DFT results

With rev-vdW-DF2, we obtain for NH2 adsorbed on bare Ir(111) (coverage 0.98 per nm², intact) a shortest bond from adsorbate N to surface Ir of 2.10 Å.